DFT results

| Formula | System | Theory | Remark | Lower limit of log10 of the uptake rate on Co(0001) over that on SiO2 (400 °C) | Lower limit of log10 of the uptake rate on Co(0001) over that on SiO2 (550 °C) | Upper limit of log10 of the uptake rate on Co(0001) over that on SiO2 (400 °C) | Upper limit of log10 of the uptake rate on Co(0001) over that on SiO2 (550 °C) |
|---|---|---|---|---|---|---|---|
| bare cobalt(0001) versus amorphous SiO2, OH coverage 4.1 nm⁻² | initial uptake of MoCl5 after the inhibitor 3-hexyne (100 Pa; a layer with a one-molecule gap in each cell wherever it stays), precursor supplied at 10 Pa | transition-state theory on rev-vdW-DF2//r2SCAN+rVV10 (no better than guessing on published processes) | this method missed its lab check on sticking probabilities; first steps on ideal surfaces, not a film's selectivity; one patch of a glass that a learned potential made; the limits are for a further step that takes 1 s or no time; the slab has a lower form; this approach missed its lab check on selectivity; uptake on Co(0001) may be too high; uptake on SiO2 may be too low | 1.2 | -1.5 | 2.5 | 2.8 |